DFT results

According to r2SCAN+rVV10, the reaction O-[C3H9Si]* + MoCl5 → O-MoCl4* + [C3H9Si]Cl at a full inhibitor layer of (dimethylamino)trimethylsilane (bound by SiMe3(NMe2) + H* → SiC3H9* + C2H7N; 3.4 per nm²) on amorphous TiO₂ film surface with an areal OH density of 4.1/nm² (1.46 nm² cell) (remark: not checked against measurements; a surface atom is drawn up, over an unknown barrier; one patch of a glass that a learned potential made; other bonds change too) has an E(adsorbed products) − E(separated reactants) of -0.43 eV and a reaction energy between isolated reactants and isolated products of -0.49 eV.
At the RPBE//rev-vdW-DF2 level, Mo(PhEt)2 adsorbed on Mo(110) precovered with 9.1 O per nm² (1.75 nm² cell, PhEt: ethylbenzene) (remark: the same calculation in rev-vdW-DF2 missed its lab check on clean surfaces; includes a transfer of charge that depends on the cell, and is probably overstated; it binds differently on the clean surface) shows a ΔΔE_ads vs. clean surface (positive = weaker binding) of -0.51 eV.
At the ωB97M-V/SMD//B3LYP-D4 level, hydrolysis of the Ge–Sn bond in the GeSn cluster model Ge(OH)₃-SnH₃ by H2O in aqueous solution (3 further explicit waters, in pure water, associative path) (remark: this method missed its lab check; in ωB97M-V/SMD it lies below a neighboring minimum, so is no barrier from that side) shows a ΔG‡(TS1) relative to separated reactants (Ge–O formation + 2 H transfers, 25 °C) of 90.7 kJ mol⁻¹.
At the r2SCAN+rVV10 level, a freestanding Hf₀.₅Zr₀.₅O₂ membrane with (011) faces and 3 cation layers, derived from the antipolar orthorhombic Pbca polymorph (indexed on a 10.0 × 5.2 × 5.1 Å cell, Hf and Zr in alternate planes, bare) (remark: not checked against measurements; the film left that phase as it relaxed, and what it became depends on the search) shows a mean cation q_Bader (cation layer 1 from the higher-E_vac face) of 2.61 e, a mean cation q_Bader (cation layer 2 from the higher-E_vac face) of 2.57 e and a mean cation q_Bader (cation layer 3 from the higher-E_vac face) of 2.61 e.
According to r2SCAN+rVV10, a freestanding ZrO₂ membrane with (100) faces and 6 cation layers, derived from the antipolar orthorhombic Pbca polymorph (indexed on a 10.1 × 5.3 × 5.1 Å cell, with 2 × (O added as a peroxide) on each face per 27 Å² cell) (remark: not checked against measurements) has a surface energy γ (mean of both faces, relative to the crystal and free O2 at 0 K) of 2.23 J/m^2, a relative energy ΔE taking the bulk m-phase (P21/c) and isolated O₂ at 0 K as zero of 640.7 meV per cation, an energy of the parent bulk crystal relative to the bulk monoclinic (P21/c) phase of 21.0 meV per cation, a surface peroxide formation energy E_f per extra O atom (bare slab reference, O₂ reservoir, negative if favorable) of 0.090 eV, an absolute difference in E_vac between the top and bottom surfaces of 0.00 eV and an ionisation potential shift relative to the clean slab (measured from the bulk valence band maximum, averaged over the two faces) of 1.66 eV.
According to LAK ΔSCF on r2SCAN geometries, the nearest metal to an H on metal at an O vacancy holding one H (charge -1; with two electrons trapped on metals) in non-crystalline In-Ga oxide of metal composition In:Ga = 3:1 (remark: not checked against measurements; a learned potential made the glass; most sites may ionize in a larger cell; some sites include a lasting rearrangement of the glass; most sites are probably less stable than at charge +1) has a Ga 2p XPS BE shift variability between sites where the probed atom is Ga (1 SD, n = 5) of 0.18 eV.
At the r2SCAN+rVV10 level, P42/nmc tetragonal ZrO₂ containing 12.5% lutetium and 12.5% tantalum on the metal sites (stress-free, one quasi-random Zr24Lu4Ta4O64 cell) (remark: this method missed its lab check) shows an energy relative to the polar orthorhombic Pca2_1 phase of 4.4 meV per formula unit.
According to rev-vdW-DF2, the SiClN(CH₃)₂* ⟶ SiN(CH₃)₂* + Cl* dissociation on the mixed Ru/Si-terminated (110) facet of RuSi (CsCl type) (remark: this method missed its lab check) has an activation energy (Ea) relative to the adsorbed reactant state of 0.80 eV.